Simulation summary

Calculations on Os$_2$OBr$_8$ in #12 with r2SCAN+rVV10 yield an electrons per atom (filled shells, Os 5d) of 6.0, a band centre from the valence band top (filled shells, Os 5d) of -4.03 eV, an electrons per atom (filled shells, O 2p) of 4.6, a band centre from the valence band top (filled shells, O 2p) of -6.32 eV, an electrons per atom (filled shells, Br 4p) of 5.2 and a band centre from the valence band top (filled shells, Br 4p) of -2.53 eV.
With r2SCAN+rVV10, we obtain for La$_8$Bi$_3$Sb$_3$ in #5 a resistivity times mean free path along worst axis of 41.8 ×10⁻¹⁶ Ω m² and a spin polarisation of current of 7 %.
Calculations on C4H12N6O4S2 in C2/c with r2SCAN+rVV10 shifted to the HSE06 gap yield a refractive index at long wavelengths of 1.86, an electronic permittivity of 3.48, a refractive index at 589 nm of 1.98, a birefringence at long wavelengths of 0.622, a birefringence at 589 nm of 0.853 and an onset of direct absorption at 1 per μm of 3.17 eV.
Calculations on Rb$_3$Bi$_2$NpS$_6$ in #12 with r2SCAN+rVV10 yield a volume of 28.5 Å³/atom.